Q: What does r2SCAN-D4/SMD//B3LYP-D4 give for the aqueous oxidation of the Si-Ge bond of SiH-Ge at a corner of a ten-atom cage cut from silicon and capped with H, as on a (111) face, with Si elsewhere (a cluster model of SiGe) by H2O2 (with 3 extra water molecules treated explicitly, 1 mol L⁻¹ etchant, oxidation via a multistep mechanism) (remark: this method missed its lab check; the change with temperature is unreliable; ωB97M-V's barriers for Ge and SiGe are far above those from measured etch rates)?
A: The log10 k (Eyring, per bond, k in s⁻¹, 80 °C, 1 M etchant) is -2.1.

Task: estimate the PBE0-D3(BJ)/SMD//B3LYP-D4 result for the aqueous cleavage of the Si-N bond of Si(NH2)3-N(SiH3)2 (a cluster model of silicon nitride) by H3PO4 with H3O⁺ (3 further explicit waters, etchant at 1 mol/L, its parts already together, associative path) (remark: this method missed its lab check; the change with temperature is unreliable; probably overstates the barrier, as another protonated group would leave first; ωB97M-V's Si-N barriers are far below those from measured etch rates).
Answer: base-10 logarithm of the per-bond Eyring rate in s⁻¹ at 80 °C and a pre-associated etchant concentration of 1 mol L⁻¹ 5.5 and base-10 logarithm of the per-bond Eyring rate in s⁻¹ at 160 °C and a pre-associated etchant concentration of 1 mol L⁻¹ 6.6

Q: What does LC-ωPBE-D3(BJ)/SMD//B3LYP-D4 give for the aqueous cleavage of the Si-H bond of Si(SiH3)(PH2)(OH)-H (a cluster model of silicon with phosphorus) by HF2⁻ (3 additional explicit water molecules, 1 M etchant, associative mechanism) (remark: this method missed its lab check; the change with temperature is unreliable)?
A: The log10 k (Eyring, per bond, k in s⁻¹, 80 °C, 1 M etchant) is 1.8.

Task: estimate the r2SCAN-D4/SMD//B3LYP-D4 result for water attack on GeH₃-H with Ge–H bond rupture in aqueous media (neat H₂O, direct path not via an adduct, 3 added explicit H₂O) (remark: this method missed its lab check; the change with temperature is unreliable; ωB97M-V's barriers for Ge and SiGe are far above those from measured etch rates).
Answer: log10 of the Eyring rate constant per bond (s⁻¹) in pure water at 80 °C -12.8 and log10 of the Eyring rate constant per bond (s⁻¹) in pure water at 160 °C -9.3

Task: estimate the r2SCAN-D4/SMD//B3LYP-D4 result for the aqueous cleavage of the Si-O bond of Si(OSiH3)2(SiH3)-OSiH3 (a cluster model of silicon's native oxide) by HF with H3O⁺ (3 further explicit waters, etchant at 1 mol/L, its parts already together, associative path) (remark: this method missed its lab check; the change with temperature is unreliable).
Answer: base-10 logarithm of the per-bond Eyring rate in s⁻¹ at 80 °C and a pre-associated etchant concentration of 1 mol L⁻¹ 1.9

Q: What does ωB97M-V/C-PCM//B3LYP-D4 give for the reaction in which OH⁻, accompanied by N(CH₃)₄⁺, splits the Si–N bond of the silicon nitride model fragment Si(NH₂)₃-NH₂ in an aqueous medium (associative reaction path, 1 M etchant as a preformed complex, 3 added explicit waters) (remark: this method missed its lab check; the change with temperature is unreliable; ωB97M-V's Si-N barriers are far below those from measured etch rates)?
A: The base-10 logarithm of the per-bond Eyring rate in s⁻¹ at 80 °C and a pre-associated etchant concentration of 1 mol L⁻¹ is 2.2.

Q: What does ωB97M-V/C-PCM//B3LYP-D4 give for rupture of the silicon–oxygen bond of the low-k organosilicate model compound Si(CH₃)(OH)₂-OSiH₃ by H₂SO₄ in an aqueous medium (associative reaction path, 1 M etchant as a preformed complex, 3 added explicit waters) (remark: this method missed its lab check; the change with temperature is unreliable)?
A: The base-10 logarithm of the per-bond Eyring rate in s⁻¹ at 80 °C and a pre-associated etchant concentration of 1 mol L⁻¹ is 0.8 and the base-10 logarithm of the per-bond Eyring rate in s⁻¹ at 160 °C and a pre-associated etchant concentration of 1 mol L⁻¹ is 1.3.

Q: What does PBE0-D3(BJ)/SMD//B3LYP-D4 give for the aqueous-phase hydrolysis of the Si-Ge linkage by water in the SiH(GeH₃)(SiH₃)-GeH₃ cluster representing SiGe (associative pathway in pure water, 3 extra explicit H2O) (remark: this method missed its lab check; the change with temperature is unreliable; rough, as its top isn't a saddle; ωB97M-V's barriers for Ge and SiGe are far above those from measured etch rates)?
A: The log10 of the Eyring rate constant per bond (s⁻¹) in pure water at 80 °C is -6.8 and the log10 of the Eyring rate constant per bond (s⁻¹) in pure water at 160 °C is -4.6.

Q: What does r2SCAN-D4/SMD//B3LYP-D4 give for the aqueous cleavage of the Si-N bond of Si(NH2)3-NHSi(NH2)3 (a cluster model of silicon nitride) by H3PO4 (3 further explicit waters, etchant at 1 mol/L, associative path) (remark: this method missed its lab check; the change with temperature is unreliable; probably overstates the barrier, as another protonated group would leave first; ωB97M-V's Si-N barriers are far below those from measured etch rates)?
A: The log10 k (Eyring, per bond, k in s⁻¹, 80 °C, 1 M etchant) is 8.8 and the log10 k (Eyring, per bond, k in s⁻¹, 160 °C, 1 M etchant) is 9.6.

Task: estimate the r2SCAN-D4/SMD//B3LYP-D4 result for the aqueous cleavage of the Si-F bond of Si(OSiH3)3-F (a cluster model of fluorinated SiO2) by HO2⁻ (keeping its O-O bond) (3 further explicit waters, etchant at 1 mol/L, associative path) (remark: this method missed its lab check; the change with temperature is unreliable).
Answer: log10 k (Eyring, per bond, k in s⁻¹, 80 °C, 1 M etchant) 7.4

Q: What does r2SCAN-D4/SMD//B3LYP-D4 give for the aqueous oxidation of the Si-Si bond of Si(SiH3)F2-SiH3 (a cluster model of silicon) by peracetic acid with HF (3 extra waters included explicitly, relative to the preassociated etchant at 1 M, multistep oxidation path) (remark: this method missed its lab check; the change with temperature is unreliable)?
A: The base-10 logarithm of the per-bond Eyring rate in s⁻¹ at 80 °C and a pre-associated etchant concentration of 1 mol L⁻¹ is 6.9.

Task: estimate the DLPNO-CCSD(T)/CBS//B3LYP-D4 plus ωB97M-V/SMD solvation result for the breaking of the silicon-silicon bond in Si(SiH₃)F₂-SiH₃ (a molecular model of silicon) by the H₂F₃⁻ ion in water (3 additional explicit water molecules, 1 M etchant, associative mechanism) (remark: this method missed its lab check; the change with temperature is unreliable; rough, as its top isn't a saddle).
Answer: log10 k (Eyring, per bond, k in s⁻¹, 80 °C, 1 M etchant) 0.5